1. α-cristobalite SiO2(101) with 4.9 single silanols per nm², band of the Mo-O stretch of OH bonded to Mo (mixed with the torsion of OH bonded to Mo; 2 modes per cell) at the reacting site after the step O-MoOCl3* + H2O → O-MoOCl2(OH)* + HCl (earlier: MoOCl4 binds at O-H and loses Cl as HCl), 1.6 nm² cell: PBEsol (remark: not checked against measurements; the product may have lower forms; less sure, as it couples to atoms that were held; rough, from few k-points) total in-plane IR intensity per cell (both components added) 390 km/mol